Calculated properties

scheelite-type GeO$_4$Zr (001) surface, film thickness 5.3 Å
functional: WC
ionization potential: 7.2 eV

ilmenite-type LiNbO$_3$ (0001) surface (No. 148), film thickness 18.9 Å
functional: B3LYP+D3(BJ)-ATM
ionization potential: 8.0 eV

Al$_2$GaNP$_2$ (100) surface (No. 44), film thickness 9.0 Å
functional: AM05
ionization potential: 5.0 eV

Lu$_4$OS$_5$ (100) surface (No. 5), film thickness 4.9 Å
functional: r2SCAN
ionization potential: 5.6 eV

AlGeNa (100) surface (No. 129), film thickness 4.2 Å
functional: MS2
ionization potential: 3.2 eV

CdI2-type I$_2$Mg, two-dimensional (2D) nanosheet, 2 ML
functional: LDA
ionization potential: 6.5 eV

In2SeS (P3m1), sheet, 4 layers
functional: PBE+D3
remark: doubtful
ionization potential: 5.8 eV

orthorhombic CrO$_3$Y (001) surface, film thickness 10.4 Å
functional: LDA
remark: not the ground state
ionization potential: 4.2 eV

AlAs$_2$Ga$_2$P (010) surface (No. 44), film thickness 11.9 Å
functional: r2SCAN
ionization potential: 5.5 eV

PtS$_4$Sn (No. 12), two-dimensional (2D) nanosheet, 2 ML
functional: HSE06@PBE
ionization potential: 6.6 eV

rosiaite-type CaO$_6$Sb$_2$ (11-20) surface, film thickness 10.6 Å
functional: PBEsol+D3(BJ)
ionization potential: 7.2 eV

CFO$_3$RbSr, film with its surfaces parallel to the (11-20) planes, thickness ≈ 8 Å, Se substituted for the outermost O
functional: HSE06@PBE
ionization potential: 5.6 eV

Se$_2$W, neutral vacant Se site (Va$_{Se}$) in a sheet, 36 atoms/cell
functional: HSE03
remark: doubtful
ionization potential: 5.4 eV

In2AlAs3 (P3m1), (11-20) surface, 4.3 Å film
functional: HSE06
ionization potential: 5.7 eV

BaCd$_2$Sb$_2$ (10-11) surface (No. 164), film thickness 11.0 Å
functional: LDA
ionization potential: 3.8 eV

S$_4$Se$_2$Sn$_2$Ti (No. 8), two-dimensional (2D) nanosheet, layer number N = 1
functional: LDA
remark: doubtful
ionization potential: 6.1 eV

Cl$_6$FeSc (No. 146), two-dimensional (2D) nanosheet, layer number N = 1
functional: rev-vdW-DF2
ionization potential: 7.5 eV

InTe (No. 194), two-dimensional (2D) nanosheet, 3 ML
functional: PBE+D3
ionization potential: 4.9 eV

Pb$_3$S$_2$Se (11-20) surface (No. 164), film thickness 4.2 Å
functional: PBEsol
ionization potential: 4.8 eV

ScInN2 (P3m1), (11-20) surface, 5.3 Å film
functional: PBE
ionization potential: 4.4 eV

F$_4$MgSr (010) surface (No. 36), film thickness 22.1 Å
functional: PBE0@PBE
ionization potential: 10.2 eV

HfZrO4 (P21/m), (010) surface, 3.6 Å film
functional: PBE
ionization potential: 6.2 eV

K2HCl (R-3m), (11-20) surface, 8.6 Å film
functional: r2SCAN
ionization potential: 4.2 eV

SiO2, (001) film, about 9 Å thick, with Te for the outermost O
functional: PBE+D3
ionization potential: 5.6 eV

wurtzite GaAs (P63mc), (10-10) surface, 13.7 Å film
functional: LDA
ionization potential: 5.1 eV
experiment: GaAs (F-43m): ionisation energy 5.4 eV (clean surface prepared in UHV, approximate)

cubic F$_2$Sr (311) surface (No. 225), film thickness 8.8 Å
functional: r²SCAN+D3(BJ)-ATM
ionization potential: 6.8 eV
experiment: F2Sr (Fm-3m): ionisation energy 10.96 eV (printed as work function, Fermi energy plus half the gap)

S$_3$W (No. 130), two-dimensional (2D) nanosheet, 2 ML
functional: r²SCAN+D3(BJ)
ionization potential: 6.0 eV

ordered Ga$_{0.5}$Al$_{0.5}$P (010) surface (No. 26), film thickness 6.7 Å
functional: PBE
ionization potential: 5.6 eV

ordered Sn$_{0.5}$Ge$_{0.5}$O$_2$ (100) surface (No. 31), film thickness 6.1 Å
functional: PBEsol
ionization potential: 7.6 eV

HfSeTe, sheet
functional: rSCAN
ionization potential: 4.9 eV

ordered PbS$_{0.5}$Se$_{0.5}$ (11-20) surface (No. 166), film thickness 8.6 Å
functional: PBE
ionization potential: 4.7 eV

AuO$_2$Sc (10-10) surface (No. 194), film thickness 5.6 Å
functional: PBEsol
ionization potential: 5.4 eV